First-principles data

r²SCAN run on dilithium oxalate (space group #2) finished: density = 2.17 g cm⁻³, formation energy with respect to competing phases = 65 meV per atom, energy of cohesion = 5.43 eV/atom
r²SCAN+rVV10 run on RbCr2AsSe2 (space group P-6m2) finished: max. atomic moment = 2.98 μ_B, Js = 0.00 T, energetic preference for ferromagnetism over the lowest-lying alternative ordering = -68 meV per magnetic atom
r²SCAN run on LaFe2GeP (space group I4mm) finished: mean atomic volume = 17.4 Å^3/atom
r²SCAN run on NaAlP2S6 (space group Fdd2) finished: shear modulus = 13 GPa, Young's modulus (Y) = 34 GPa